DFT results

ZnCl₂(s) (Pna21), etch reaction ZnCl2(s) + H(Me2amd)(g) → ZnCl(Me2amd)(g) + HCl(g) (Me2amd = N,N'-dimethylacetamidinate) | r2SCAN+rVV10 | overall reaction energy per atom removed: 2.09 eV